First-principles data

| Crystal | System | Method | Remark | E$_{b}$/n relative to isolated gas-phase atoms (positive = bound) [eV] |
|---|---|---|---|---|
| Nb_4 on graphene | lowest-energy isomer identified, without surface reaction | rev-vdW-DF2 | the same calculation in r2SCAN+rVV10 missed its lab check; the program warned about an electronic state | 4.45 |